At the r2SCAN level, LiO6ReSr2 (space group I4/m) shows an energy above hull of 0.0 meV/atom, a cohesive energy of 5.55 eV/atom, a density of 6.33 g/cm³ and a formation energy with spin-orbit coupling of -2.572 eV/atom.
At the r2SCAN level, F15PrZr3 (space group R3m) (remark: 4f levels left out) shows an energy above hull of 16 meV/atom and a density of 4.26 g/cm³.
At the r2SCAN level, AlCsF4 (space group P-62m) shows an energy above hull of 0.0 meV/atom, a cohesive energy of 4.95 eV/atom and a density of 4.07 g/cm³.
At the r2SCAN level, BeS (space group P63mc) shows an energy above hull of 0.0 meV/atom, a cohesive energy of 4.60 eV/atom and a density of 2.36 g/cm³. In the lab, BeS (F-43m) shows a cohesive energy of 200 kcal/mol, or 4.34 eV per atom (four-coordinate structure). In the lab, BeS (cubic, F-43m) shows a density of 2.36 g/cm³ (298 K).
At the r2SCAN level, LiN3 (space group C2/m) shows an energy above hull of 52 meV/atom, a cohesive energy of 4.15 eV/atom and a density of 1.90 g/cm³. Experiment gives it a density of 1.83 g/cm³ (monoclinic).
At the r2SCAN+U level, F4NiZn (space group Cmmm) shows an energy above hull of 2 meV/atom and a density of 4.88 g/cm³.